Formula, Space group, System, Functional, Remark, Result
Sn₂Ge₅Se₃Te₄, No. 1, "neutral missing Sn atom (VSn) (next to 2 Se and 4 Te), 28-atom cell, from the pure elements", PET-OMAD-S (machine-learned potential), -, formation energy 0.7 eV
Ti₅In₁₁, No. 99, "Ge atom occupying an In lattice site (GeIn) (site 6 of 7), 1 in 22", LDA, -, electronic density of states near the Fermi level (within about 0.4 eV) 0.607 states/eV per atom
Ca4N2ClI, R-3m, -, r2SCAN, -, average volume per atom 21 Å3/atom
Sc₃Ru₂Pt, -, "(101) surface slab, about 12 Å thick ({310} on the underlying cubic axes), with Rh for the outermost Ru", rev-vdW-DF2, doubtful, electronic density of states near the Fermi level (within about 0.2 eV) 0.509 states/eV per atom
ZrNb₂P, No. 63, "neutral antisite Zr on the Nb sublattice (ZrNb), 24-atom cell", r2SCAN+SOC, -, electronic density of states near the Fermi level (within about 0.4 eV) 0.527 states/eV per atom
eta2-AlCu, C2/m, "Bi substituting for Al (next to 5 Al and 6 Cu), 1 in 15", r2SCAN+SOC, doubtful: it includes the strain energy of another functional's geometry, substitution energy 2.4 eV
YNiIn, No. 189, "(101̄0) face, 6.4 Å film", WC, -, work function Φ 2.6 eV
CaLa₂As₂, No. 127, "(100) face, 12.0 Å film", PBEsol, -, E_surf 1.3 J/m²
Ag2Cu3, P4/nmm, "(101) surface, 11.3 Å film", HSE06, -, calculated band gap E_g 0.0 eV
Ag₃Cu₂, No. 139, "(110) face, 4.0 Å film", HSE06, -, work function Φ 4.4 eV
Hf₅TaRu₆, No. 71, "(001) face, 6.8 Å film", HSE06, -, electronic density of states near the Fermi level (within about 0.2 eV) 0.487 states/eV per atom
ScPd₄As₂, No. 136, "(001) face, 10.0 Å film", PET-OMAD-S (machine-learned potential), -, E_surf 1.3 J/m²
Ta₃MoSi₂C₆, No. 156, -, HSE06, -, electronic density of states near the Fermi level (within about 0.4 eV) 0.309 states/eV per atom
BaMgS₂O₈, No. 148, "Nb atom occupying a S lattice site (NbS), 1 in 8", DSH, -, calculated widest band gap in the vicinity of the Fermi level 5.872 eV; calculated gap between the highest occupied and lowest unoccupied levels 2.452 eV; net spin magnetisation per cell 1 μ_B; maximum atom-resolved spin moment 0.388 μ_B
RuIr₂Co₂, -, "(0001) surface slab, about 10 Å thick (on the ordered crystal's own axes), with Cu for the outermost Ir", HSE06, -, calculated band gap E_g 0.0 eV
Sc₄Sb₄Se₃S, No. 107, -, HSE06, doubtful: it includes the strain energy of another functional's geometry, ScSbS–ScSbSe mixing energy (P4/nmm endmembers as reference) 5.376 meV per atom
Ba₂AlTaO₆, No. 225, "W atom occupying a Ta lattice site (WTa), 1 in 4", mBJ, -, net spin magnetisation per cell 1 μ_B; maximum atom-resolved spin moment 0.862 μ_B
Rh₈Cu, No. 139, -, SevenNet-l3i5 (machine-learned potential), -, elastic modulus C44 141.6 GPa; Hill-averaged Poisson ratio 0.326; v_L (polycrystal) 5.640 km s⁻¹; aggregate shear-wave velocity V_S 2.866 km s⁻¹; elastic Debye temperature θ_D 396.5 K
CaCo4In6, I-42m, -, PBEsol, -, ΔE_f -0.1 eV atom⁻¹
Sc4GaC2Bi, P-6m2, "neutral Bi vacancy, 32-atom cell", MS-B86bl, -, electronic density of states near the Fermi level (within about 0.4 eV) 0.384 states/eV per atom
Sr₂Ti₂O₅, No. 123, "neutral missing Ti atom (VTi), 36-atom cell", HISS+SOC, -, electronic density of states near the Fermi level (within about 0.4 eV) 0.163 states/eV per atom
A15 V₃Pt, No. 223, -, WC, -, electronic density of states near the Fermi level (within about 0.4 eV) 1.257 states/eV per atom
InSb-I, -, "W atom occupying an In lattice site (WIn), 1 in 16", PBEsol, "doubtful: the moment doesn't fit the electron count, so bands are partly filled on this k-mesh", net spin magnetisation per cell 1.25 μ_B; maximum atom-resolved spin moment 0.669 μ_B
PbZrF₆, No. 67, "(110) face, 9.3 Å film", HSE06, -, ionisation energy 9.6 eV
LaZrNO2, Pnma, "S substituting for N, 1 in 8", r2SCAN, doubtful, substitution energy 0.8 eV
MgRu2Ge2, I4/mmm, -, r2SCAN, -, electronic density of states near the Fermi level (within about 0.4 eV) 0.340 states/eV per atom
MgH₆Cu₃O₆Cl₂, No. 164, "neutral missing Cu atom (VCu), 36-atom cell", r2SCAN, "doubtful: the moment doesn't fit the electron count, so bands are partly filled on this k-mesh", net spin magnetisation per cell 3.358 μ_B; maximum atom-resolved spin moment 0.727 μ_B
Y₄CSeS₂, No. 10, -, r2SCAN, -, electronic density of states near the Fermi level (within about 0.4 eV) 0.274 states/eV per atom
K2SnTeO6, R3, "neutral O vacancy (site 2 of 2), 30-atom cell, from the pure elements", SevenNet-0 (machine-learned potential), -, formation energy 2.6 eV
Zr₄CoNi, No. 97, "neutral missing Zr atom (VZr), 24-atom cell, from the pure elements", LDA, doubtful: it includes the strain energy of another functional's geometry, formation energy 3.2 eV
1T-TaTe₂, No. 164, "2D form, 4 layers", r2SCAN+rVV10, -, electronic density of states near the Fermi level (within about 0.2 eV) 0.587 states/eV per atom
Ta₅Rh, No. 65, "neutral antisite Rh on the Ta sublattice (RhTa) (next to 2 Rh and 12 Ta), 36-atom cell", PBEsol, -, electronic density of states near the Fermi level (within about 0.4 eV) 0.787 states/eV per atom